Calculated properties

Task: estimate the hybrid DFT (HSE06) result for Cl substituting for Se (next to 1 Pt and 2 Sn) in PtSn2Se6 in C2/m, no. 12 (1 out of 18).
Answer: computed widest band gap in the vicinity of the Fermi level 0.917 eV and computed energy gap between occupied and unoccupied states 0.000 eV

Q: What does hybrid DFT (HSE06) give for a (001)-oriented Cu2Pd3 surface in P4/mmm, no. 123 (d_slab = 9.0 Å)?
A: The computed band gap E_g is 0.00 eV.

Q: What does hybrid DFT (HSE06) give for InAl4N4Sb in I-4 (remark: doubtful)?
A: The hole effective mass (harmonic mean over directions) is 1.707 m_0.

Q: What does DFT (PBEsol) give for Mg substituting for In in AgZnIn in P3m1 (1 in 9) (remark: doubtful)?
A: The electronic density of states near the Fermi level (within about 0.4 eV) is 0.303 states/eV per atom.

Task: estimate the r²SCAN+rVV10 result for W substituting for Mo (next to 6 Al and 8 Mo) in Al3Mo4 in I4/mmm, no. 139 (1 out of 20).
Answer: substitution energy 0.27 eV

Q: What does rMS-RPBEl give for Ga7N3Sb4 in R3, no. 146 (remark: doubtful: it includes the strain energy of another functional's geometry)?
A: The enthalpy of formation is 0.09 eV atom⁻¹.

Task: estimate the SG4 result for V substituting for Zr (6-fold site) in Zr3W3Al2C4 in P-3m1 (1 in 12).
Answer: electronic density of states near the Fermi level (within about 0.4 eV) 0.380 states/eV per atom

Task: estimate the hybrid DFT (HSE06) result for In2ScN3 in Immm, no. 71.
Answer: computed direct gap E_g,dir 2.486 eV

Q: What does v2-sregTM give for a (001) surface slab of Ti3Sc (~9 Å thick ({0001} of the parent hexagonal lattice), outermost Sc replaced by La)?
A: The vacuum work function is 3.30 eV.

Q: What does hybrid DFT (HSE06) give for a neutral vacancy on the Ge sublattice (next to 4 Si) in Ge3Si7C2 in Cm, no. 8 (36-atom supercell, referenced to the pure elements) (remark: doubtful: it includes the strain energy of another functional's geometry)?
A: The defect formation enthalpy ΔH_f is 2.43 eV.

Q: What does MS2 give for a (10-11)-oriented NbKO3 surface in R-3, no. 148 (d_slab = 9.1 Å)?
A: The EA is 1.75 eV.

Task: estimate the hybrid DFT (HSE06) result for Ta substituting for Ti (next to 1 C) in GaTi3C in C2/m, no. 12 (1 out of 18).
Answer: substitution energy 0.17 eV